Simulation summary

With ωB97X-D3(BJ), we obtain for gaseous PHEt (name: ethylhydridophosphorus) a P Hirshfeld charge of 0.04 e, a Hirshfeld partial charge on the terminal hydrogen bound to the central phosphorus of -0.01 e, a net Hirshfeld charge on the Et ligand of -0.03 e, a Hirshfeld spin population on the P atom of 0.87, a net Hirshfeld spin population at the lone H ligand of the central P of 0.03 and an ethyl group Hirshfeld spin population of 0.10.
With transition-state theory on HSE06-D3(BJ)//r2SCAN+rVV10, we obtain for the reaction O-Zr(C5H5)(NMe2)2* + NH2 → O-Zr(C5H5)(NMe2)(NMeCH2)* + NH3 (hydrogen abstraction by a radical; following O-H* + ZrCp(NMe2)3 → O-Zr(C5H5)(NMe2)2* + HNMe2; the grafted Zr is bonded to one O of the surface) on low-cristobalite SiO$_2$(101) carrying 4.9 single (Q³) SiOH groups per 100 Å² (computational cell spanning 1.63 nm^2) (remark: not checked against measurements; depends by tenths of an eV on whether the radical is hydrogen-bonded; depends on whether the radical takes a hydrogen bond) a log10 of the reaction rate per free site (s⁻¹) from the gas phase at 1 Torr and 100 °C of 4.6, a log10 of the reaction rate per free site (s⁻¹) from the gas phase at 1 Torr and 200 °C of 4.3, a log10 of the reaction rate per free site (s⁻¹) from the gas phase at 1 Torr and 300 °C of 4.2, a log10 of the reaction rate per free site (s⁻¹) from the gas phase at 1 Torr and 400 °C of 4.1, a common logarithm of the rate coefficient in s⁻¹ for reaction from the adsorbed state at T = 100 °C of 11.7 and a common logarithm of the rate coefficient in s⁻¹ for reaction from the adsorbed state at T = 200 °C of 11.8.
With rev-vdW-DF2, we obtain for the reaction Rh(PF3)3* → Rh(PF3)2* + PF3* on Rh(111) (remark: this method puts whole depositions too far uphill; a bond is so stretched that an adsorbate may be little more than its pieces) a reaction energy with each species adsorbed separately of -0.18 eV.
Calculations on (Gd, Ta)-codoped t-HfO$_2$ (P42/nmc) with dopants on 12.5% and 12.5% of cation sites, respectively (fully relaxed Hf$_{24}$Gd$_4$Ta$_4$O$_{64}$ supercell, one special quasi-random structure) with r2SCAN+rVV10 (remark: not checked against measurements) yield a shortest cell edge in the pseudocubic setting of 5.097 Å, an intermediate pseudocubic lattice parameter of 5.108 Å and a largest pseudocubic lattice parameter of 5.175 Å.